[r2SCAN+rVV10] ScCI in C2/m: energy of formation = -0.9 eV/atom
[r2SCAN] CePd2Ga3 in P6/mmm: energy of formation = -0.8 eV/atom